DFT results

Calculations on an isolated slab with 6 metal-atom layers built from bulk antipolar Pbca ZrO<sub>2</sub> in the (001) orientation (hkl for a 10.1 × 5.3 × 5.1 Å cell, bare, 2 × (Zr → Gd) and 1 V_O per 53 Å² cell, dopants mid-slab) with LDA on r2SCAN+rVV10 geometries (remark: not checked against measurements; the doped film is only metastable; includes a rearrangement of a face) yield a solution energy (taking up bixbyite Gd2O3 and giving off monoclinic ZrO2) of 0.263 eV per Gd and a magnitude of the change on doping in the vacuum-level step of 0.39 eV.

Calculations on a free-standing Hf<sub>0.5</sub>Zr<sub>0.5</sub>O<sub>2</sub> slab (parent phase: polar orthorhombic Pca21, orientation: (010), cation layers: 6) (spontaneous polarization along c, alternate-plane Hf/Zr ordering, 2×1 surface cell, unterminated, 2 Gd_Hf and 1 V_O in a 53 Å² cell, dopants in the central cation layers) with PBEsol on r2SCAN+rVV10 geometries (remark: not checked against measurements; the doped film is only metastable; includes a rearrangement of a face) yield a solution energy (taking up bixbyite Gd2O3 and giving off monoclinic HfO2) of -0.189 eV per Gd and a magnitude of the change on doping in the vacuum-level step of 0.06 eV.

With r2SCAN+rVV10, we obtain for a free-standing (001) film of 6 cation layers cut from antipolar orthorhombic (Pbca) HfO2 (indexed on a 10.0 × 5.2 × 5.0 Å cell, bare, doped with 2 Gd for Hf and 1 O vacancy per 52 Å² cell, dopants in the second cation layer) (remark: not checked against measurements; includes a move of the O vacancy to the surface) a solution energy (taking up bixbyite Gd2O3 and giving off monoclinic HfO2) of 0.049 eV per Gd and a change on doping in the vacuum-level step (face near the dopants minus far face) of 0.02 eV.

With one-shot HSE06 on r2SCAN+rVV10 orbitals and geometries, we obtain for a substrate-free TiO<sub>2</sub> film (tetragonal rutile, P42/mnm) with (110) orientation and 6 layers of cations (2×1 in-plane supercell, bare slab, 2 Gd replacing Ti plus 1 O vacancy in a 38 Å² cell, dopants in the topmost cation layer) (remark: not checked against measurements; includes a lasting rearrangement of the host) a solution energy (taking up bixbyite Gd2O3 and giving off rutile TiO2) of 0.284 eV per Gd.